First-principles data

formula & symmetry & theory & remark & energy of mixing from TiTaC2 and TiNbC2 in the P2/m structure [meV/atom] \\
\hline
Nb$_2$TaTi$_3$C$_6$ & P2/m, No. 10 & AM05 & doubtful: it includes the strain energy of another functional's geometry & 0.364 \\
Ti3Ta2NbC6 & P2/m & LDA (VWN) & doubtful: it includes the strain energy of another functional's geometry & -1.332 \\